First-principles data

Task: estimate the r2SCAN on r2SCAN+rVV10 geometries result for one Ar atom in amorphous-phase Ta<sub>2</sub>O<sub>5</sub> (at one cell's lowest site, centred 2.35 Å from the nearest atom of the undisturbed glass, closest contact Ar to O 2.63 Å) (remark: not checked against measurements; a learned potential made the glass).
Answer: incorporation energy E<sub>inc</sub> (free-gas reference, negative means bound) 0.97 eV

Task: estimate the RPBE on r2SCAN geometries result for an additional copper atom in the amorphous Ni<sub>50</sub>Ta<sub>50</sub> matrix (relaxed from the largest voids, mean over sites) (remark: not checked against measurements; a learned potential made the glass).
Answer: solution energy with respect to elemental bulk Cu 0.66 eV

Q: What does PBE0-D3(BJ) on r2SCAN+rVV10 geometries give for one Ar atom in a-SiC:H (42 at.% H, Si<sub>40</sub>C<sub>44</sub>H<sub>60</sub>) (at one cell's lowest site, centred 2.46 Å from the nearest atom of the undisturbed glass, closest contact Ar to H 2.56 Å) (remark: not checked against measurements; the glass is a bond-switching model)?
A: The incorporation energy E<sub>inc</sub> (free-gas reference, negative means bound) is -0.11 eV.

Task: estimate the DFT-r2SCAN result for an additional ruthenium atom in the amorphous Mo<sub>2</sub>C matrix (relaxed from the largest voids, mean over sites) (remark: not checked against measurements; a learned potential made the glass).
Answer: solution energy with respect to elemental bulk Ru 0.88 eV

Task: estimate the DFT-r2SCAN result for interstitial H in Ti2N [P42/mnm] (most stable site, H next to 4 Ti, H taken from H2 gas) (remark: not checked against measurements).
Answer: E<sub>sol</sub> (no ZPE) -0.47 eV and ZPE-corrected solution energy -0.41 eV

Q: What does PBEsol on r2SCAN geometries give for an extra K atom in amorphous sp²-bonded BN (charge +1, Fermi level at mid-gap, mean over cells' lowest sites) (remark: not checked against measurements; the glass is a bond-switching model; the guest binds to a flaw of the glass in some cells; the glass settled further in some cells; this method may prefer other sites)?
A: The solution energy with respect to elemental bulk K is -2.10 eV and the formation energy with μ_K set to the energy of an isolated K atom is -3.02 eV.

Q: What does DD-PBE0 on r2SCAN geometries give for an additional rhodium atom in the amorphous HfO<sub>2</sub> matrix (charge +1, Fermi level at mid-gap, mean over cells' lowest sites) (remark: not checked against measurements; a learned potential made the glass; the glass settled further in some cells)?
A: The formation energy with μ_Rh set to the energy of an isolated Rh atom is -3.25 eV.

Q: What does DFT-r2SCAN give for an extra Ru atom in organosilicate glass (SiCOH) with CH2 as a quarter of its bridges (charge +2, Fermi level at mid-gap, mean over cells' lowest sites) (remark: not checked against measurements; the glass is a bond-switching model)?
A: The solution energy with respect to elemental bulk Ru is 7.59 eV and the formation energy with μ_Ru set to the energy of an isolated Ru atom is 1.32 eV.

Task: estimate the PBEsol on r2SCAN geometries result for Rh on Al's site in Al3Sc [Pm-3m] (rich limits set by the pure elements or spontaneous vacancies, ignoring other compounds) (remark: not checked against measurements).
Answer: Rh impurity formation energy in the Al-rich limit, referenced to bulk Rh -1.20 eV and Rh impurity formation energy in the Sc-rich limit, referenced to bulk Rh -1.83 eV

Q: What does DFT-r2SCAN give for an Al atom occupying a Ti lattice site in RuTi [#221] (rich limits set by the pure elements or spontaneous vacancies, ignoring other compounds) (remark: not checked against measurements)?
A: The Al impurity formation energy in the Ru-rich limit, referenced to bulk Al is -2.09 eV and the Al impurity formation energy in the Ti-rich limit, referenced to bulk Al is -0.40 eV.

Task: estimate the DFT-r2SCAN result for a Cu atom occupying a N lattice site in Ta<sub>4</sub>N<sub>3</sub> [#139] (an ordered alloy, the lowest of the inequivalent sites, rich limits set by the pure elements or spontaneous vacancies, ignoring other compounds) (remark: not checked against measurements).
Answer: Cu impurity formation energy in the Ta-rich limit, referenced to bulk Cu 3.65 eV and Cu impurity formation energy in the N-rich limit, referenced to bulk Cu 4.02 eV

Q: What does rev-vdW-DF2 on r2SCAN+rVV10 geometries give for one NH3 molecule in amorphous-phase SiO<sub>2</sub> (at one cell's lowest site, centred 2.22 Å from the nearest atom of the undisturbed glass, closest contact N to Si 2.02 Å) (remark: not checked against measurements; a learned potential made the glass)?
A: The incorporation energy E<sub>inc</sub> (free-gas reference, negative means bound) is -0.60 eV.

Task: estimate the PBEsol on rescaled r2SCAN geometries result for an O interstitial defect in TiSi<sub>2</sub> [#63] (most stable site, O next to 2 Si and 2 Ti, O taken from O2 gas) (remark: not checked against measurements).
Answer: E<sub>sol</sub> (no ZPE) -0.68 eV and ΔE<sub>sol</sub> (with r2SCAN ZPE correction) -0.63 eV

Task: estimate the PBEsol on rescaled r2SCAN geometries result for a S interstitial defect in NiSi [#62] (most stable site, S takes a site of Ni and pushes that atom out, S next to 2 Ni and 4 Si, host Ni displaced off the lattice sites, S taken from H2S with release of H2) (remark: not checked against measurements).
Answer: E<sub>sol</sub> (no ZPE) 3.44 eV and ΔE<sub>sol</sub> (with r2SCAN ZPE correction) 3.36 eV

Task: estimate the rev-vdW-DF2 on r2SCAN+rVV10 geometries result for one Ne atom in hydrogenated a-Si containing 10 atomic percent hydrogen (represented by H<sub>12</sub>Si<sub>108</sub>) (at one cell's lowest site, centred 2.47 Å from the nearest atom of the undisturbed glass, closest contact Ne to H 2.41 Å) (remark: not checked against measurements; a learned potential made the glass; bonds of the glass change).
Answer: incorporation energy E<sub>inc</sub> (free-gas reference, negative means bound) 0.23 eV

Task: estimate the PBEsol on r2SCAN geometries result for an additional ruthenium atom in the amorphous AlN matrix (charge +4, Fermi level at mid-gap, mean over cells' lowest sites) (remark: not checked against measurements; a learned potential made the glass).
Answer: solution energy with respect to elemental bulk Ru 6.56 eV and formation energy with μ_Ru set to the energy of an isolated Ru atom -1.21 eV

Q: What does DFT-r2SCAN give for B bound to the W vacancy in WSi<sub>2</sub> [#139] (B next to 4 Si and 3 W, including the vacancy's formation, B taken from α-rhombohedral B, removed W referred to the pure element) (remark: not checked against measurements; vacancy energies converge slowly with the cell's size in this crystal)?
A: The E<sub>sol</sub> (no ZPE) is 5.17 eV.

Q: What does RPBE on rescaled r2SCAN geometries give for the C–vacancy complex in Rh [#225] (C next to 5 Rh, including the vacancy's formation, C taken from CH4 with release of H2) (remark: not checked against measurements)?
A: The E<sub>sol</sub> (no ZPE) is 3.51 eV and the ΔE<sub>sol</sub> (with r2SCAN ZPE correction) is 2.97 eV.

Task: estimate the RPBE on r2SCAN geometries result for an Al atom occupying a Ti lattice site in TiB<sub>2</sub> [#191] (remark: not checked against measurements; may not be converged with the cell's size).
Answer: dissolution energy of Al with elemental bulk Al and Ti as reference states 3.26 eV

Task: estimate the RPBE on r2SCAN geometries result for an extra Rh atom in amorphous MoN (relaxed from the largest voids, mean over sites) (remark: not checked against measurements; a learned potential made the glass; the glass settled further at some sites).
Answer: solution energy with respect to elemental bulk Rh 0.93 eV

Q: What does HSE06 on r2SCAN geometries give for an additional aluminum atom in the amorphous MgAl<sub>2</sub>O<sub>4</sub> matrix (charge 0, mean over cells' lowest sites) (remark: not checked against measurements; a learned potential made the glass; an electronic state is unsure)?
A: The formation energy with μ_Al set to the energy of an isolated Al atom is -0.57 eV.

Q: What does optB86b-vdW on r2SCAN geometries give for a Mn atom occupying a Zr lattice site in ZrN [#225] (remark: not checked against measurements)?
A: The dissolution energy of Mn with elemental bulk Mn and Zr as reference states is 3.42 eV.

Q: What does DFT-r2SCAN give for N bound to the Rh vacancy in RhSi [#62] (N next to 3 Si and 1 Rh, including the vacancy's formation, N taken from NH3 with release of H2, removed Rh referred to the pure element) (remark: not checked against measurements)?
A: The E<sub>sol</sub> (no ZPE) is 3.84 eV and the ZPE-corrected solution energy is 3.42 eV.

Task: estimate the DFT-r2SCAN result for an additional scandium atom in the amorphous Si<sub>3</sub>N<sub>4</sub> matrix (charge +2, Fermi level at mid-gap, mean over cells' lowest sites) (remark: not checked against measurements; a learned potential made the glass; the guest binds to a flaw of the glass in some cells; an electronic state is unsure; the glass settled further in some cells).
Answer: solution energy with respect to elemental bulk Sc -0.90 eV and formation energy with μ_Sc set to the energy of an isolated Sc atom -4.91 eV

Task: estimate the DFT-r2SCAN result for an O interstitial defect in Ni<sub>3</sub>Al [#221] (most stable site, O next to 4 Ni and 2 Al, O taken from H2O with release of H2) (remark: not checked against measurements; run without spin, though r2SCAN would give the crystal moments).
Answer: E<sub>sol</sub> (no ZPE) 2.08 eV and ZPE-corrected solution energy 1.85 eV

Q: What does r2SCAN+rVV10 give for one Ne atom in organosilicate glass (SiCOH) in porous form (methyl:Si = 2:3, cell formula Si<sub>27</sub>C<sub>18</sub>O<sub>45</sub>H<sub>54</sub>) (at one cell's lowest site, centred 3 Å from the nearest atom of the undisturbed glass, closest contact Ne to H 2.99 Å) (remark: not checked against measurements; the glass is a bond-switching model)?
A: The incorporation energy E<sub>inc</sub> (free-gas reference, negative means bound) is -0.11 eV and the ZPE correction to E<sub>sol</sub> is 0.01 eV.

Task: estimate the PBEsol on rescaled r2SCAN geometries result for a C interstitial defect in IrSi [#62] (most stable site, C next to 3 Ir and 2 Si, C taken from diamond) (remark: not checked against measurements).
Answer: E<sub>sol</sub> (no ZPE) 2.59 eV

Q: What does DFT-r2SCAN give for a Ta atom occupying a Cu lattice site in CuAl<sub>2</sub> [#140] (remark: not checked against measurements)?
A: The dissolution energy of Ta with elemental bulk Ta and Cu as reference states is 2.17 eV.

Task: estimate the r2SCAN+rVV10 on rescaled r2SCAN geometries result for O trapped at a vacancy of Al in Mo3Al [Pm-3n] (O next to 4 Mo, including the vacancy's formation, O taken from H2O with release of H2, removed Al referred to the pure element) (remark: not checked against measurements).
Answer: E<sub>sol</sub> (no ZPE) 4.47 eV and ΔE<sub>sol</sub> (with r2SCAN ZPE correction) 4.24 eV

Q: What does PBE0-D3(BJ) on r2SCAN+rVV10 geometries give for one triplet O2 molecule in amorphous-phase HfSiO<sub>4</sub> (at one cell's lowest site, centred 2.65 Å from the nearest atom of the undisturbed glass, closest contact O to O 2.74 Å) (remark: not checked against measurements; a learned potential made the glass; the search can miss sites where the gas takes an electron or reacts)?
A: The incorporation energy E<sub>inc</sub> (free-gas reference, negative means bound) is -0.01 eV.

Task: estimate the HSE06 on r2SCAN geometries result for an extra La atom in hydrogenated amorphous silicon carbonitride (SiCN:H) with 39% H (charge +1, Fermi level at mid-gap, mean over cells' lowest sites) (remark: not checked against measurements; the glass is a bond-switching model).
Answer: formation energy with μ_La set to the energy of an isolated La atom -4.72 eV

Task: estimate the DFT-r2SCAN result for substitutional Ru in W [#229] (remark: not checked against measurements).
Answer: Ru defect formation energy (reference: elemental bulk Ru) 0.87 eV